First-principles data

Crystal	Case	Theory	Remark	Adsorption energy (negative if bound) [eV]
SnCl2 on hydroxylated α-cristobalite SiO2(101) with 4.9 Q3 silanols per nm²	coverage 0.61 per nm², intact	ωB97M-V//r2SCAN+rVV10	the same calculation in r2SCAN+rVV10 missed its lab check	-1.08